Simulation summary

## MoHf2C3 (space group P6_3mc), +4.5% uniaxial strain along [11-20]
PET-OMat-S (machine-learned potential) results
energy relative to the unstrained structure: 6.809 meV per atom
longitudinal stress in uniaxial tension (+) or compression (−): 2.892 GPa

## ordered Mg0.75Zn0.25O (space group Imm2), +1% uniaxial strain along [100]
MACE-MPA-0 (machine-learned potential) results
energy relative to the unstrained structure: 0.267 meV per atom
longitudinal stress in uniaxial tension (+) or compression (−): 0.738 GPa

## Pd5CoSi2Ge (space group Amm2), -3% uniaxial strain along [100], other dimensions held
PET-OMat-S (machine-learned potential) results
energy relative to the unstrained structure: 7.580 meV per atom
longitudinal stress in uniaxial tension (+) or compression (−): -5.831 GPa

## Ag2S (space group Cmcm), -1.5% biaxial strain in the (001) plane, other dimensions held
r²SCAN results
energy relative to the unstrained structure: 4.593 meV per atom
mean in-plane normal stress in the tension-positive convention: -2.341 GPa

## ordered Sc0.875In0.125N (space group P2/m), -3.6% uniaxial strain along [001], other dimensions held
GGA-PBE results
energy relative to the unstrained structure: 20.04 meV per atom
longitudinal stress in uniaxial tension (+) or compression (−): -15.17 GPa

## ordered MgSn0.5Si0.5O3 (space group R3), -1.5% biaxial strain in the (0001) plane
SevenNet-0 (machine-learned potential) results
energy relative to the unstrained structure: 6.331 meV per atom
mean in-plane normal stress in the tension-positive convention: -6.508 GPa

## ordered Mg0.25Cd0.25Zn0.5O (space group Cm), +3% uniaxial strain along [010]
PET-OMat-S (machine-learned potential) results
energy relative to the unstrained structure: 3.468 meV per atom
longitudinal stress in uniaxial tension (+) or compression (−): 2.725 GPa

## InGa2N3 (space group Cm), -2% biaxial strain in the (001) plane
GFN1-xTB (tight binding) results
energy relative to the unstrained structure: 5.303 meV per atom
mean in-plane normal stress in the tension-positive convention: -3.063 GPa

## ordered AlTa0.5Nb0.5S4 (space group C2), +1.5% biaxial strain in the (001) plane
MACE-MPA-0 (machine-learned potential) results
energy relative to the unstrained structure: 1.214 meV per atom
mean in-plane normal stress in the tension-positive convention: 0.457 GPa

## ordered Si0.5Ge0.5 (space group P-6m2), +1.6% biaxial strain in the (0001) plane
r²SCAN results
energy relative to the unstrained structure: 7.143 meV per atom
mean in-plane normal stress in the tension-positive convention: 3.251 GPa

## Ga2AlSb3 (space group Imm2), -2% uniaxial strain along [100]
PET-OMat-S (machine-learned potential) results
energy relative to the unstrained structure: 3.064 meV per atom
longitudinal stress in uniaxial tension (+) or compression (−): -1.624 GPa

## ordered Ge0.1Si0.9 (space group R3m), +0.8% uniaxial strain along [0001]
GGA-PBEsol results
energy relative to the unstrained structure: 0.727 meV per atom
longitudinal stress in uniaxial tension (+) or compression (−): 1.418 GPa

## Cu6GaPb (space group Pmm2), -3% uniaxial strain along [100], other dimensions held
PET-OMat-S (machine-learned potential) results
energy relative to the unstrained structure: 7.381 meV per atom
longitudinal stress in uniaxial tension (+) or compression (−): -5.750 GPa

## ordered Mg0.25Hg0.75S0.75Se0.25 (space group Pm), +2% biaxial strain in the (001) plane
SevenNet-0 (machine-learned potential) results
energy relative to the unstrained structure: 4.058 meV per atom
mean in-plane normal stress in the tension-positive convention: 1.226 GPa

## ordered CdSe0.5Te0.5 (space group P3m1), +1.5% biaxial strain in the (0001) plane
r²SCAN results
energy relative to the unstrained structure: 3.001 meV per atom
mean in-plane normal stress in the tension-positive convention: 1.132 GPa

## HfTiN2 (space group P4/mmm), +2% biaxial strain in the (001) plane
LAK results
remark: doubtful
energy relative to the unstrained structure: 15.77 meV per atom

## gamma-CuI (space group F-43m), -1% biaxial strain in the (111) plane
PET-MAD-S 1.6 (machine-learned potential) results
energy relative to the unstrained structure: 1.485 meV per atom
mean in-plane normal stress in the tension-positive convention: -0.873 GPa

## hcp Zr, +1% biaxial strain in the (10-10) plane
EAM (force field) results
energy relative to the unstrained structure: 2.200 meV per atom
mean in-plane normal stress in the tension-positive convention: 1.501 GPa

## ordered Ga0.5Al0.5As (space group Cm), +1.6% biaxial strain in the (100) plane, other dimensions held
GGA-PBEsol results
remark: doubtful
energy relative to the unstrained structure: 6.211 meV per atom

## PdPtSe2S2, isolated sheet, +2.25% uniaxial strain along a shortest lattice vector
GGA-PBEsol results
energy relative to the unstrained structure: 4.142 meV per atom
uniaxial stress (tension positive): 1.194 N/m

## LaFeSi (space group P4/nmm), -0.5% uniaxial strain along [110]
MACE-MPA-0 (machine-learned potential) results
energy relative to the unstrained structure: 0.214 meV per atom
longitudinal stress in uniaxial tension (+) or compression (−): -0.718 GPa

## SnS2, sheet, +1.6% uniaxial strain along a shortest lattice vector
PET-OMat-S (machine-learned potential) results
energy relative to the unstrained structure: 1.872 meV per atom
uniaxial stress (tension positive): 0.945 N/m

## wurtzite MgO, +2.4% uniaxial strain along [0001], other dimensions held
r²SCAN results
energy relative to the unstrained structure: 2.727 meV per atom
longitudinal stress in uniaxial tension (+) or compression (−): 3.193 GPa

## MnTe (space group P6_3/mmc), +1.5% shear strain between [0001] and [1-100]
PET-OMat-S (machine-learned potential) results
remark: doubtful: it relaxed to a cell whose proportions differ from the given one's by over 8%
energy relative to the unstrained structure: 0.407 meV per atom
shear stress τ: 0.348 GPa